Simulation summary

According to r2SCAN+SOC, TaAu5 (C2/m, monoclinic) has a density of states within about 0.2 eV of the Fermi level of 0.424 states/eV per atom.
At the HSEsol level, AuSeH (P-1) shows a density of states within about 0.2 eV of the Fermi level of 0.036 states/eV per atom.
At the optPBE-vdW level, LuOsSi3 (I4mm, tetragonal) (at the lattice parameters of LaOsSi3) shows a density of states within about 0.2 eV of the Fermi level of 0.374 states/eV per atom.
At the LDA level, La2Ag2SiSn (P3m1, trigonal) shows a density of states within about 0.2 eV of the Fermi level of 0.268 states/eV per atom.
At the LDA (VWN) level, Y2IrNi3 (R-3m) (on the lattice of Sc2IrNi3) shows a density of states within about 0.2 eV of the Fermi level of 0.832 states/eV per atom.
At the r2SCAN level, SrCuGa2Sn (Imm2, orthorhombic) (at the lattice parameters of SrAuGa2Sn) shows a density of states within about 0.2 eV of the Fermi level of 0.344 states/eV per atom, a Drude plasma energy (mean over directions) of 5.245 eV and a resistivity times mean free path, ρλ (mean over directions) of 15.35 10⁻¹⁶ Ω m².
At the TM level, SnMoS4 (Cm, monoclinic) (+4.5% biaxial (100) strain at constant perpendicular cell length) shows a density of states within about 0.2 eV of the Fermi level of 0.363 states/eV per atom.
At the PBEsol+SOC level, Sc3TiIn4 (I4/mmm, tetragonal) shows a density of states within about 0.2 eV of the Fermi level of 0.851 states/eV per atom, a largest spin moment on one atom of 0.955 μB and a largest orbital moment on one atom, in size of 0.022 μB.